Computed values

## F at a subsurface interstitial site of the Co/Si-terminated CoSi(100) surface, F in its lowest-energy position at 2.15–4.3 Å depth, 1.3 atoms nm⁻²
r2SCAN+rVV10 on rescaled rev-vdW-DF2 geometries results
remark: the same calculation in rev-vdW-DF2 missed its lab check on pure metals; the slab may have a lower magnetic state
relative energy (on-surface fluorine taken as zero): 6.15 eV

## atomic fluorine incorporated interstitially just below the (111)-oriented Pd surface, 3 F adatoms per cell (5.0 nm⁻²), the most weakly bound one moved to its preferred site between 2.15 and 4.3 Å deep while the rest remain adsorbed
rev-vdW-DF2 results
remark: this method missed its lab check on pure metals; a host atom moved far off its site
relative energy (on-surface fluorine taken as zero): 2.57 eV